Within r2SCAN+rVV10, C14H16O2 (#2) is found to have an electron effective mass along a direction 6° from [01−1] of 5.4 m₀, an electron effective mass along a direction 27° from [011] of 8.6 m₀ and a m_e* at 5° from the (100) plane normal of 19 m₀.
Within r2SCAN+rVV10, Ca5MgTe6 (#12) is found to have an electron effective mass along a direction 7° from [10−1] of 0.37 m₀, an electron effective mass along a direction 7° from [101] of 0.38 m₀ and a b-axis electron effective mass of 0.39 m₀.
Within r2SCAN+rVV10, C14H10Br2Cu2N4 (#15) is found to have a conduction-band effective mass at 2° from the c axis of 13 m₀, a b-axis electron effective mass of 18 m₀ and a m_e* at 2° from the (100) plane normal of 21 m₀.
TlAuTc2O8 (#12) was studied in r2SCAN+rVV10, where its b-axis electron effective mass equals 1.4 m₀, its electron effective mass in a direction tilted 8 degrees from the a axis equals 4.0 m₀ and its electron mass 8° off the ab-plane normal equals 30 m₀.
Within r2SCAN+rVV10, Mg2In2SeS4 (P-3m1) is found to have an electron effective mass in the ab plane of 0.20 m₀ and an effective mass of electrons along the crystallographic c axis of 0.24 m₀.
Within r²SCAN, Na2ZnSiO4 (#7) is found to have a b-axis electron effective mass of 0.43 m₀ and an electron effective mass perpendicular to that direction of 0.45 m₀.
Within r2SCAN+rVV10, Ba2Bi (#129) is found to have an electron effective mass in the ab plane of 0.26 m₀ and an effective mass of electrons along the crystallographic c axis of 1.7 m₀.
Within r²SCAN, NaMnP (P4/nmm) is found to have an electron effective mass in the ab plane of 1.3 m₀ and an effective mass of electrons along the crystallographic c axis of 1.9 m₀.
Within r²SCAN, LiCr5S8 (#8) is found to have a b-axis electron effective mass of 1.3 m₀ and an electron effective mass in a direction tilted 3 degrees from the a axis of 25 m₀.
Within r2SCAN+rVV10, Na4ZnP2 (#166) is found to have an electron effective mass in the ab plane of 0.27 m₀ and an effective mass of electrons along the crystallographic c axis of 0.21 m₀.
Within r2SCAN+rVV10, K3As2Br9 (#164) is found to have an electron effective mass in the ab plane of 0.32 m₀ and an effective mass of electrons along the crystallographic c axis of 0.39 m₀.
Cs2Ce2US6 (#12) was studied in r2SCAN+rVV10, where its electron effective mass along [100] equals 11 m₀ and its b-axis electron effective mass equals 19 m₀.